Calculated properties

compound, space group, functional, shear modulus [GPa], Young's modulus [GPa]
cubic Nd3AsSe3, "I4132, no. 214", r2SCAN+rVV10, 29, 74
orthorhombic WMo2B3, "Cmcm, no. 63", r²SCAN, 208, 517
triclinic Ba4Mn4CrO3(PO4)(P2O7)3, "P1, no. 1", r2SCAN+U, 26, 68
Hf6Zn6N, Fd-3m, r²SCAN, 69, 175
Zr2ZnN, P63/mmc, r²SCAN, 81, 203
monoclinic Sr8O7(O2), "C2/c, no. 15", r²SCAN, 56, 140
orthorhombic BaLaYSnOS, "Cmcm, no. 63", r2SCAN+rVV10, 34, 87
rhombohedral Tl3BaCdTa3O14, "R-3m, no. 166", GGA-PBEsol, 64, 167
monoclinic BaZr4N6, "P2/c, no. 13", r²SCAN, 51, 136
tetragonal Ca2BiBr, "I41/amd, no. 141", r2SCAN+rVV10, 19, 48
orthorhombic LaMoB4, "Cmmm, no. 65", r2SCAN+rVV10, 163, 383
cubic ScTaRu2, "Fm-3m, no. 225", r²SCAN, 111, 286
hexagonal Ni2ZrSn, "P63/mmc, no. 194", r²SCAN, 72, 188
matlockite-type SmOCl, -, r²SCAN, 41, 106
rhombohedral Ca3MgZrO6, "R-3c, no. 167", r²SCAN, 46, 119
hexagonal Mg2RhSi, "P63/mmc, no. 194", r²SCAN, 67, 164